{"formula": "rhombohedral ScGaO3", "sg": "R-3", "xc": "r2SCAN", "shear modulus [GPa]": 87, "Young's modulus [GPa]": 230}
{"formula": "orthorhombic GeSiSb2As2", "sg": "Pnma", "xc": "HSE06", "theoretical least direct gap [eV]": 1.65, "theoretical band gap with spin-orbit coupling [eV]": 1.46}
{"formula": "trigonal LiCuAl", "sg": "P3m1", "case": "(01-12) surface plane", "xc": "r2SCAN", "surface energy [J/m2]": 1.15}
{"formula": "tetragonal TiV4RuAg2", "sg": "P4/nmm", "case": "(001) surface plane", "xc": "PBEsol", "work function [eV]": 4.49}
{"formula": "orthorhombic Nb2ZnAl7", "sg": "Amm2", "xc": "r2SCAN", "formation energy [eV/atom]": -0.28}
{"formula": "tetragonal Cu4SiP11", "sg": "P-4", "case": "(100) surface plane", "xc": "r2SCAN", "surface energy [J/m2]": 0.79}
{"formula": "orthorhombic TiPt2", "sg": "Immm", "xc": "r2SCAN", "formation energy [eV/atom]": -0.94}
{"formula": "rhombohedral CsLa2Te2F3", "sg": "R-3m", "xc": "r2SCAN", "shear modulus [GPa]": 17, "Young's modulus [GPa]": 45}